1. W$_{3}$VO$_{8}$ [Cm]: GGA-PBEsol mean distance from W to its 5 nearest neighbours 1.959 Å